Simulation summary

(0001) slab of AlN in the wurtzite structure between the SrO faces of shorted SrRuO3(001) electrodes, 8 cation planes thick, cubic perovskite SrRuO3 strained to fit the film, abrupt single-domain model, planes counted from the interface that the polarization points away from by r2SCAN+rVV10 (remark: not checked against measurements; an electrode reconstructed) → out-of-plane polar cation-anion offset in cation plane 7 0.49 Å, out-of-plane polar cation-anion offset in cation plane 8 0.43 Å